Calculated properties

When a neutral N vacancy in LiSiNO in Pca21 (32-atom cell) is calculated with PBE, the cell spin magnetic moment is 1 μB and the largest atomic spin magnetic moment is 0.068 μB.

When a sheet of W3NbSe2Te6 in Pm (1 layer) is calculated with LDA (remark: doubtful), the WF is 4.56 eV.

We ran PET-MAD-S 1.6 (machine-learned potential) on Cu2TlSe2 in I4/mmm, #139 and found that its cell volume per atom is 21.2 Å³/atom.

When Hf substituting for Ti in TiAl2 in Cmmm (1 in 12) is calculated with r2SCAN+SOC, the density of states N(E) averaged over approximately E_F ± 0.4 eV is 0.431 states/eV per atom.

We ran PBE+D4 on In2PAs in P-4m2, #115 and found that its cell volume per atom is 27.0 Å³/atom.

We ran PBE on a (11-20) slab of Si2GeSn in R3m, #160 (6.1 Å layer with hydrogen surface passivation) and found that its conduction band minimum below the vacuum level is 3.31 eV.

We ran PBE0@PBE on neutral hydrogen at an interstitial site in Na3Cl2I in P-3m1, #164 (+2.4% biaxial strain in the (0001) plane of the ordered structure, 24-atom supercell) and found that its theoretical max. energy gap near E_F is 3.159 eV, its theoretical electronic gap between occupied and empty levels is 3.159 eV, its cell spin magnetic moment is 1 μB and its largest atomic spin magnetic moment is 0.179 μB.

When neutral zinc on the magnesium site (site 3 of 3) in Mg5Zn2O7 in P-1, #2 (calculated in a cell of 28 atoms) is calculated with PBE+D3(BJ), the theoretical max. energy gap near E_F is 2.521 eV and the theoretical electronic gap between occupied and empty levels is 2.521 eV.

We ran PBE on a (111) surface slab of La3In (~9 Å thick, outermost In replaced by Sn) and found that its density of states N(E) averaged over approximately E_F ± 0.2 eV is 1.334 states/eV per atom.

When Ba3Sr3Pb2SO in I-42m, #121 is calculated with PBE, the cell volume per atom is 35.8 Å³/atom.

When a freestanding sheet of Si3H (Br-terminated in place of the outermost H) is calculated with PBEsol, the theoretical min. direct gap is 1.433 eV.

We ran PBE on a (001) slab of InGaAlN3 in P2_1, #4 (4.9 Å thin film) and found that its theoretical E_gap is 1.35 eV.

We ran PBEsol on the (010) surface of CdHgZnTe3 in Cm (9.2 Å film) (remark: doubtful: it includes the strain energy of another functional's geometry) and found that its surface energy σ is 0.24 J/m2.

We ran PBE on W3Mo2 in C2/m, #12 and found that its cell volume per atom is 16.0 Å³/atom.

When a (001) slab of MnP-type NiGe (11.5 Å thin film) is calculated with r2SCAN, the surface energy σ is 1.55 J/m2.

When Hf3Zr2N5 in C2/m, #12 is calculated with PBE, the density of states N(E) averaged over approximately E_F ± 0.4 eV is 0.327 states/eV per atom.

We ran PBEsol on a neutral vacancy on the oxygen sublattice in anatase-type ZrO2 (in the oxygen-rich limit, using a cell of 30 atoms) (remark: doubtful: it includes the strain energy of another functional's geometry) and found that its energy of formation is 6.55 eV.

We ran PBEsol on the (11-20) surface of KO3Cl phase II in R3m (14.3 Å film) and found that its valence band maximum below the vacuum level is 6.41 eV.

When Al substituting for B in a sheet of BSb (1 in 16) is calculated with PBE, the valence band maximum below the vacuum level is 4.76 eV.

When germanium substituting for phosphorus in BaCd2P2 in P-3m1, #164 (1/12 substitution) is calculated with PBEsol (remark: doubtful), the cell spin magnetic moment is 0.298 μB and the largest atomic spin magnetic moment is 0.035 μB.

We ran PBE on a (11-20) slab of Al3BAs4 in R3m, #160 (7.7 Å thin film) (remark: doubtful: it includes the strain energy of another functional's geometry) and found that its surface energy σ is 0.57 J/m2.

We ran r2SCAN on hafnium substituting for zirconium in ZrTi3N4 in Pm-3m, #221 (1/4 substitution) and found that its lattice parameter a is 4.344 Å, its mean distance between the dopant and its 6 nearest neighbours is 2.151 Å and its atomic volume change ΔΩ/Ω_0 is -0.381 %.

We ran LDA on a (001) slab of Al2Cu in P2/m, #10 (19.7 Å thin film) and found that its WF is 4.48 eV.

When α-AgF2 is calculated with r2SCAN, the density of states N(E) averaged over approximately E_F ± 0.4 eV is 0.502 states/eV per atom.